[HISS] β-Ga2O3, sodium dopant on a gallium site, Ga site with O coordination number 6 and average bond distance 2.00 Å, supercell moment 2 μB for charge +2, 1 μB for charge +1 (remark: such values missed their lab check): vertical emission energy if radiative (electron capture at charge +2) = 2.93 eV
[HISS] diamond cubic Si (Fd-3m), Zn on Si's site next to interstitial F, net spin 2 μB at charge +1 and 1 μB at charge 0 (remark: the spin is unsure; such values missed their lab check): vertical emission energy if radiative (electron capture at charge +1) = 1.04 eV, vertical photoionization energy (hole release from charge +1) = 0.38 eV
[HSE06] HfO4Zr (Pc), defect pair of an yttrium dopant on a zirconium site and a missing oxygen atom, O position, neighbour shell 1 Hf + 2 Zr averaging 2.11 Å, spin moment 1 μB at q = +2, 0 μB at q = +1 (remark: such energies were too low in their lab check): vertical emission energy if radiative (electron capture at charge +2) = 3.70 eV
[HSE06] bixbyite O3Sc2, missing scandium atom, Sc site with O coordination number 6 and average bond distance 2.12 Å, supercell moment 1 μB for charge +2, 0 μB for charge +1 (remark: the same atoms are lower as another defect; the spin is unsure; may be a broken-symmetry spin state; such energies were too low in their lab check): vertical emission energy if radiative (electron capture at charge +2) = 3.72 eV, vertical photoionization energy (hole release from charge +2) = 1.99 eV